Simulation summary

MnAuSe2 [P63/mmc]
functional: r2SCAN
compression modulus: 58 GPa

(H3O)2(NO2)(NO3)3 [P1]
functional: r²SCAN+rVV10
compression modulus: 9 GPa

LiY7Ni7TiF40 [P1]
functional: r²SCAN+U
compression modulus: 79 GPa

CuBS2 [P2_1]
functional: r2SCAN
compression modulus: 120 GPa

Pd3S (palladium sulfide) [Cmcm]
functional: r2SCAN
compression modulus: 126 GPa

Li7BiSe2 (lithium bismuth selenide) [Ibam]
functional: r2SCAN
compression modulus: 31 GPa

MgAgAs-type hafnium nickel stannide
functional: r2SCAN
compression modulus: 138 GPa

germanium monoarsenide (GeAs) [P6_3/m]
functional: r2SCAN
compression modulus: 12 GPa

Ce2Y2FeCo3Si4 [Cmm2]
functional: r2SCAN
compression modulus: 77 GPa

YSc5ZrC4Sb2HF [R3m]
functional: r2SCAN
compression modulus: 119 GPa

Zr2TeO6 [P2_1/c]
functional: r2SCAN
compression modulus: 101 GPa

Hf3GaC2 (hafnium gallium carbide) [P-3m1]
functional: r2SCAN
compression modulus: 167 GPa